Calculated properties

With HSE06 hybrid DFT, we obtain for a MoTa₅(010) slab [Cmmm] (slab thickness = 20.8 Å) an E_vac − EF of 5.0 eV.

Calculations on AsP₂S₆ [P-31m] with PBEsol+D3(BJ) yield an E_f of -0.3 eV/atom.

Calculations on a (10-11) film of Ti4Mo3 (about 11 Å thick ({433} on the underlying cubic axes), with Nb for the outermost Ti) with DFT (PBEsol) yield a ⟨dNN⟩ of 2.633 Å, a vertical distance between the top and bottom atoms of 10.42 Å and a nearest-neighbour distance from a substitution site to the rest of the slab of 2.599 Å.

With DFT (PBEsol), we obtain for CrCsSe₂ [R3m] an average volume per atom of 25 Å3/atom.

Calculations on the (100) surface of RhPt3 [I4/mmm] (7.8 Å film) with r²SCAN+SOC yield an E_vac − EF of 5.5 eV.

With optB88-vdW, we obtain for an I substitutional on Se (next to 3 Hf) in TiHf₃Se₆Te₂ [P2/m] (sublattice concentration 1/24) (remark: doubtful: it includes the strain energy of another functional's geometry) an energy of substitution of 0.2 eV.

With DFT (PBEsol), we obtain for an Al substitutional on Zn in ZnScMg₂ [P4mm] (sublattice concentration 1/8) an energy of substitution of 0.1 eV.

Calculations on Ag₃Ni₆NbTi₅ [Cm] (two widely spaced dopants) with r2SCAN meta-GGA yield an electronic DOS in a window of about ±0.4 eV centered on the Fermi energy of 0.771 states/eV per atom.

With HISS, we obtain for the (010) surface of Sc2ZrCoCu2Al3 [Amm2] (17.0 Å film) (remark: doubtful: it includes the strain energy of another functional's geometry) a surface energy σ of 1.5 J/m^2.

Calculations on Se substituting for B (site 4 of 4) in W3CrB4 [P1] (1 in 16) with rev-vdW-DF2 (remark: doubtful: it includes the strain energy of another functional's geometry) yield an energy of substitution of 4.8 eV.

With r²SCAN+SOC, we obtain for a neutral Ag vacancy (site 3 of 3) in Ba6Ag5Ga [C2/m] (24-atom cell, from the pure elements) (remark: doubtful: it includes the strain energy of another functional's geometry) an energy of formation of 0.4 eV.

Calculations on an Ag substitutional on Nb (site 1 of 2) in RhNb [Pmma] (sublattice concentration 1/12) with DFT (PBEsol) yield an energy of substitution of 1.1 eV.

With r2SCAN meta-GGA, we obtain for the (110) surface of GeSi3 [I-42d] (15.5 Å film, hydrogen-capped) a CBM depth below vacuum of 3.6 eV.

With DFT (PBEsol), we obtain for a ZnSc₂Mg(110) slab [P4/mmm] (slab thickness = 9.4 Å) an E_vac − EF of 3.6 eV.

With SCAN+rVV10, we obtain for Sn₂GeSi [I2₁2₁2₁] a calculated energy of the lowest unoccupied state relative to the highest occupied state of 0.000 eV.

Calculations on La₆SeSO₆ [R3] with optPBE-vdW (remark: doubtful: it includes the strain energy of another functional's geometry) yield a mixing energy relative to La₃SO₃ and La₃SeO₃ in the R-3 structure of 2.720 meV atom⁻¹.

Calculations on MgCaGe [P31m] with r2SCAN meta-GGA yield a length of lattice vector a of 7.309 Å and a unit-cell edge length c of 4.476 Å.

Calculations on a VBa₂S₄(100) slab [I4/mmm] (slab thickness = 11.5 Å) with HSE06 hybrid DFT yield a total magnetic moment per atom of 0.1 μB per atom.

With BEEF-vdW, we obtain for a Ni₂Fe₂Mn(0001) slab [R-3m] (slab thickness = 8.0 Å) an electronic DOS in a window of about ±0.2 eV centered on the Fermi energy of 1.058 states/eV per atom, a spin polarization near EF of -74.52 % and a maximum spin magnetic moment on a single atom of 3.301 Bohr magnetons.

With SevenNet-l3i5 (machine-learned potential), we obtain for an In substitutional on Hg in Hg₂MgS₃ [Imm2] (sublattice concentration 1/10) an energy of substitution of -0.8 eV.

With r²SCAN+SOC, we obtain for a Hf₃Si(111) slab [Pm-3m] (slab thickness = 12.2 Å) (remark: doubtful: it includes the strain energy of another functional's geometry) a surface energy σ of 1.7 J/m^2.

Calculations on an Y substitutional on Hf (next to 3 S and 3 Se) in Hf₄S₄SeTe₃ [P3m1] (sublattice concentration 1/12) with rVV10 yield an electronic DOS in a window of about ±0.4 eV centered on the Fermi energy of 0.246 states/eV per atom.

Calculations on a P substitutional on O in anti-CdI2-type dititanium oxide [P-3m1] (sublattice concentration 1/9) with r²SCAN+D3(BJ) yield an electronic DOS in a window of about ±0.4 eV centered on the Fermi energy of 0.407 states/eV per atom.

Calculations on a two-dimensional crystal of ReZrS₄ [C2/m] (1 ML) with r²SCAN+rVV10 yield a ⟨dNN⟩ of 2.423 Å, a vertical distance between the top and bottom atoms of 3.250 Å, a length of lattice vector a of 6.748 Å and a unit-cell edge length b of 11.88 Å.

With WC, we obtain for a Mo₂Ta(110) slab [P4/mmm] (slab thickness = 4.5 Å) (remark: doubtful: it includes the strain energy of another functional's geometry) a surface energy σ of 3.1 J/m^2.

With r2SCAN meta-GGA, we obtain for Fe2AgS3 [P21/c] a total magnetic moment per atom of 0.8 μB per atom.

Calculations on a (001) film of MoCo2 (about 8 Å thick ({0001} on the underlying hexagonal axes), with Ni for the outermost Co) with DFT (PBEsol) yield a total magnetic moment per atom of 0.1 μB per atom.

Experiment gives MnCO3 (calcite, R-3c) an ordered moment of 5 μB (for Mn). With r²SCAN+rVV10, we obtain for manganese carbonate [P2/c] (remark: not the ground state) a maximum spin magnetic moment on a single atom of 4.405 Bohr magnetons.

Calculations on a neutral Ta-on-Nb antisite defect in NbTa₂TiC₄ [P4/mmm] (periodic cell with 32 atoms) with r²SCAN-L yield an electronic DOS in a window of about ±0.4 eV centered on the Fermi energy of 0.323 states/eV per atom.

Calculations on a L10 CdPd(110) slab (slab thickness = 6.4 Å) with mBEEF yield an E_vac − EF of 4.4 eV.

With PET-OMAD-S (machine-learned potential), we obtain for Ga₄Ru₄CaSr₇ [R3m] a ΘD (elastic) of 217.0 K.

Calculations on a F substitutional on N (next to 3 Hf and 3 Sc) in Hf₂Sc₃N₄ [C2/m] (sublattice concentration 1/12) with DFT (PBEsol) yield an electronic DOS in a window of about ±0.4 eV centered on the Fermi energy of 0.341 states/eV per atom.